- CsHgTe in Immm: r2SCAN+rVV10 shear modulus 10 GPa, Young's modulus 25 GPa
- CaBe2P2 in P-3m1: diffusion Monte Carlo on cohesion (with LDA's fixed nodes) DMC atomization energy per atom 3.88 eV per atom
- In2Ti5N3 in R-3m: DFT (r2SCAN) shear modulus 108 GPa, Young's modulus 266 GPa
- Rb3Te2S in P-62m: r2SCAN+rVV10 mass per unit volume 3.57 g cm⁻³, signed distance to the hull of all other phases (positive above) 37 meV per atom, atomization energy per atom 2.79 eV per atom
- RaLa2Sc2O7 in P4_2/mnm: hybrid DFT (HSE06) magnetic moment 0.00 μ_B/atom
- Ir3Si in I4/mcm: DFT (r2SCAN) shear modulus 121 GPa, Young's modulus 324 GPa
- Y3IrGe3 in C2/m: DFT (r2SCAN) mass per unit volume 7.56 g cm⁻³, signed distance to the hull of all other phases (positive above) 12 meV per atom, atomization energy per atom 5.44 eV per atom, total DOS at the Fermi energy 0.52 per eV per atom
- CaAu6Bi2 in P3m1: DFT (r2SCAN) magnetic moment 0.00 μ_B/atom